Simulation summary

- Ge-I, complex formed by substitutional N and an interstitial H atom, at the measured lattice, charge 0, atom: Ge with 1 N at 2.08 Å and 3 Ge at 2.43 to 2.51 Å, 2.1 Å from the defect: HSE06 ΔSCF on r²SCAN geometries (remark: such values missed their lab check; one k-point can split like atoms by about 0.3 eV) Ge 2p BE shift vs. pristine crystal 0.64 eV